As measured, RuP2 (Pnnm) has an optical gap of 0.8 eV (single crystal, 298 K, contains 0.85 wt% Sn from flux, optical absorption edge). marcasite-type RuP2 (space group Pnnm) was studied in r2SCAN, where its computed VBM–CBM gap equals 0.6 eV.
Tl3GaF6 (space group Fm-3m) was studied in r2SCAN, where its computed VBM–CBM gap equals 3.5 eV.
ordered CsIn0.5Al0.5F3 (space group Fm-3m) was studied in HSE06, where its computed VBM–CBM gap equals 5.5 eV.
L10 PtZn (space group P4/mmm) was studied in r2SCAN, where its computed VBM–CBM gap equals 0.0 eV.
Within HSE06, LiScO2 (space group I41/amd) is found to have a computed VBM–CBM gap of 5.8 eV.
Within HSE06, Ba2AlNbO6 (space group Fm-3m) is found to have a computed VBM–CBM gap of 4.5 eV.
Within HSE06, Na4BeAs2 (space group R-3m) is found to have a computed VBM–CBM gap of 1.3 eV.
Au2TiAl (space group Fm-3m) was studied in PBEsol, where its computed VBM–CBM gap equals 0.0 eV.